Simulation summary

When gaseous SiF3(OPh) (name: trifluoro(phenoxy)silane) is calculated with ωB97M-V//ωB97X-D3(BJ) (remark: not checked against measurements), the vertical IP is 9.12 eV and the adiabatic ionization potential is 8.72 eV.